Computed values

[SevenNet-0 (machine-learned potential)] trigonal In3NAsSb [#156]: softest optical mode frequency at q = 0 (negative if unstable) = 23.99 cm⁻¹
[PET-OMat-S (machine-learned potential)] tetragonal HfZrCrN3 [#107]: softest optical mode frequency at q = 0 (negative if unstable) = 127.9 cm⁻¹
[PBEsol] monoclinic NiAl5 [#10]: softest optical mode frequency at q = 0 (negative if unstable) = 97.68 cm⁻¹
[PBEsol] BVS4 [I-4]: softest optical mode frequency at q = 0 (negative if unstable) = 66.97 cm⁻¹
[PBEsol] orthorhombic ordered In0.6Ga0.2Al0.2P [#44]: softest optical mode frequency at q = 0 (negative if unstable) = 55.60 cm⁻¹
[SevenNet-l3i5+D3(BJ) (machine-learned potential)] monoclinic ordered Hf0.6Zr0.4S2 [#12]: softest optical mode frequency at q = 0 (negative if unstable) = 38.11 cm⁻¹
[PBE] hexagonal ordered Ta0.5Nb0.5C [#187]: softest optical mode frequency at q = 0 (negative if unstable) = 109.6 cm⁻¹
[PET-OMat-S (machine-learned potential)] tetragonal RuIrGaAl [#99]: softest optical mode frequency at q = 0 (negative if unstable) = 103.8 cm⁻¹
[PET-MAD-S 1.6 (machine-learned potential)] trigonal LiSbTe2 [#164]: softest optical mode frequency at q = 0 (negative if unstable) = 60.03 cm⁻¹
[LDA] tetragonal LiZrSiP [#129]: softest optical mode frequency at q = 0 (negative if unstable) = 128.1 cm⁻¹
[PBEsol] monoclinic ordered In0.8Al0.2Sb [#8]: softest optical mode frequency at q = 0 (negative if unstable) = 36.45 cm⁻¹
[PBEsol] orthorhombic ordered Sc0.8In0.2N [#71]: softest optical mode frequency at q = 0 (negative if unstable) = 119.0 cm⁻¹
[PBEsol] NiAg2Al5 [Pmm2]: softest optical mode frequency at q = 0 (negative if unstable) = 57.83 cm⁻¹
[LDA] orthorhombic ordered Ga0.8Al0.2Sb [#44]: softest optical mode frequency at q = 0 (negative if unstable) = 46.59 cm⁻¹
[SevenNet-0 (machine-learned potential)] VFeB2 [Amm2] (remark: doubtful: it relaxed to a cell whose proportions differ from the given one's by over 8%): softest optical mode frequency at q = 0 (negative if unstable) = 153.1 cm⁻¹
[PBEsol] cubic LuNiZnIn [#216]: softest optical mode frequency at q = 0 (negative if unstable) = 104.5 cm⁻¹
[PET-OMat-S (machine-learned potential)] trigonal SnSi2Ge3 [#156]: softest optical mode frequency at q = 0 (negative if unstable) = 47.40 cm⁻¹
[PET-OMat-S (machine-learned potential)] Hf3CN2 [P-3m1]: softest optical mode frequency at q = 0 (negative if unstable) = 94.45 cm⁻¹
[PBEsol] Ru2SnSeS2 [Pc]: softest optical mode frequency at q = 0 (negative if unstable) = 100.2 cm⁻¹
[MACE-MPA-0 (machine-learned potential)] orthorhombic V2RuCoSi2 [#31]: softest optical mode frequency at q = 0 (negative if unstable) = 92.42 cm⁻¹
[MACE-MPA-0 (machine-learned potential)] orthorhombic ordered Zr0.2Ti0.8N [#71]: softest optical mode frequency at q = 0 (negative if unstable) = 135.2 cm⁻¹
[PET-OMat-S (machine-learned potential)] monoclinic ordered Co2Hf0.5Zr0.5Si2 [#12]: softest optical mode frequency at q = 0 (negative if unstable) = 97.35 cm⁻¹
[PBEsol] tetragonal VFe2Co [#123] (remark: doubtful): softest optical mode frequency at q = 0 (negative if unstable) = 158.6 cm⁻¹
[PBEsol] orthorhombic ordered Hf0.5ZrTi0.5N [#38]: softest optical mode frequency at q = 0 (negative if unstable) = 47.49 cm⁻¹